Simulation summary

When ordered Sc0.5Al0.5N (C2/m) (-2% uniaxial deformation along [001]) is calculated with GGA-PBEsol, the unit cell dimension a is 10.06 Å, the b-axis length is 3.037 Å, the c is 5.153 Å, the ρ_calc is 4.276 g/cm^3, the avg. NN distance r_NN is 2.085 Å and the min. N–1NN distance is 2.059 Å. We ran MACE-MPA-0 (machine-learned potential) on MoVSn2S8 (C2/m) and found that its E_f is -0.50 eV atom⁻¹. When ScNbO4 (P-4m2) is calculated with PET-MAD-S 1.6 (machine-learned potential), the volume is 10.5 Å3/atom. We ran MACE-MPA-0 (machine-learned potential) on ordered Ge0.3Si0.7 (R3m) and found that its volume is 21.2 Å3/atom. When delafossite PdCoO2 (R-3m) (under biaxial strain of +2% in the (0001) plane) is calculated with PET-OMAD-S (machine-learned potential), the strain energy is 9.653 meV/atom and the average in-plane stress (tensile positive) is 7.386 GPa. When pyrite-type CdSe2 (Pa-3) is calculated with PET-OMat-S (machine-learned potential), the volume is 25.8 Å3/atom. We ran GGA-PBEsol on Tl3AsS3 (R3m) (+4.5% [0001]/[11-20] shear strain) and found that its wavenumber of the lowest-lying optical phonon at the Brillouin zone centre (negative if imaginary) is 24.48 cm-1. We ran GGA-PBEsol on Mg3P2 (P-3m1) and found that its compression modulus is 64 GPa. We ran rev-vdW-DF2 on Ti (P6/mmm) (at 8 GPa) (remark: without LO-TO splitting) and found that its highest phonon wavenumber at q = 0 (without LO–TO splitting) is 232 cm-1. When ordered Hf0.25Zr0.75O2 (P-4m2) (+2.4% uniaxial deformation along [110]) is calculated with AM05, the strain energy is 8.002 meV/atom and the uniaxial stress (+ tensile, − compressive) is 10.01 GPa. We ran r²SCAN on ordered In0.5Ga0.5S (I222) and found that its m_e* is 0.36 m₀. We ran PET-MAD-S 1.6 (machine-learned potential) on ZnGeS2 (R-3m) and found that its E_f is -0.44 eV atom⁻¹. When ordered In0.25Al0.75N (Cm) (+1% uniaxial deformation along [001]) is calculated with GGA-PBEsol, the strain energy is 0.877 meV/atom and the uniaxial stress (+ tensile, − compressive) is 2.517 GPa. When PbSi6C7 (R3m) is calculated with GGA-PBEsol, the unit cell dimension a is 3.163 Å, the c is 54.86 Å, the ρ_calc is 4.819 g/cm^3, the avg. NN distance r_NN is 1.899 Å, the min. Si–1NN distance is 1.831 Å and the longest Si–neighbour distance in the first coordination sphere is 1.928 Å. When wurtzite CuCl ((0001) in-plane biaxial strain of +3%, no out-of-plane cell relaxation) is calculated with GGA-PBEsol, the strain energy is 11.52 meV/atom and the average in-plane stress (tensile positive) is 3.370 GPa. When a 2D slab of GaS (in-plane ε_xx = ε_yy = +4.5%) is calculated with GGA-PBEsol (remark: doubtful), the hole eff. mass (directional harmonic avg.) is 1.748 m₀. When NaLaHf2O6 (Fm-3m) is calculated with GGA-PBE, the calculated smallest valence-to-conduction band gap at the same k-point is 2.696 eV. When Zr2W3N5 (R-3m) is calculated with GGA-PBE, the volume is 11.0 Å3/atom. We ran PET-OMat-S (machine-learned potential) on LaPbAlNbO6 (F-43m) (+2% biaxial strain in the (111) plane) and found that its volume is 12.6 Å3/atom. We ran rVV10 on ThZn2 (P6/mmm) and found that its density of states within about 0.2 eV of the Fermi energy is 1.071 states/eV per atom and its mean Fermi velocity ⟨v_F⟩ is 3.335 10⁵ m/s. We ran rev-vdW-DF2 on HfSnS2Se2 (P3m1) and found that its ρ_calc is 5.967 g/cm^3, its avg. NN distance r_NN is 2.626 Å, its unit cell dimension a is 3.722 Å, its c is 24.09 Å and its average Hf-site bond length (6 nearest neighbors) is 2.619 Å. When a 2D slab of ScBiSb2Se2Te4 (uniaxially strained by +3% along a shortest lattice vector) is calculated with SCAN (remark: doubtful), the EA is 4.83 eV. We ran PET-MAD-S 1.6 (machine-learned potential) on HgS2 (Pa-3) and found that its wavenumber of the lowest-lying optical phonon at the Brillouin zone centre (negative if imaginary) is 14.38 cm-1. When In4Sb3I3 (P2/m) (under biaxial strain of -0.75% in the (001) plane) is calculated with GGA-PBEsol, the unit cell dimension a is 7.232 Å, the b-axis length is 4.600 Å, the c is 9.850 Å, the ρ_calc is 6.107 g/cm^3, the avg. NN distance r_NN is 2.909 Å and the min. I–1NN distance is 2.900 Å.